First-principles data

We ran optB86b-vdW on K3Mo10O30 (space group C2/m) and found that its lattice constant a is 18.299 Å, its lattice constant b is 7.561 Å, its lattice constant c is 9.920 Å and its cell angle β is 117.90 degrees.